{"formula": "SnCu2Cs2Te4", "sg": "C222, #21", "xc": "r2SCAN+rVV10", "formation enthalpy [eV per atom]": -0.55}